DFT results

ZnGePAs in #160, under an applied pressure of 4 GPa
functional: r2SCAN
change in volume: -4.944 %

CaMgIn2I6 in #6
functional: mBJ
remark: doubtful
electron effective mass: 0.61 m_e

AgCuAl2 in I-4m2
functional: PBEsol
density of states within about 0.2 eV of the Fermi level: 0.353 states/eV per atom
mean Fermi velocity: 9.570 10⁵ m/s
Drude plasma energy (mean over directions): 8.052 eV
Drude plasma energy (in the basal plane): 8.350 eV
Drude plasma energy (along c): 7.419 eV
resistivity times mean free path, ρλ (mean over directions): 7.992 10⁻¹⁶ Ω m²

InAl2NAs2 in P3m1
functional: r2SCAN
remark: without LO-TO splitting
highest zone-center phonon: 694 cm-1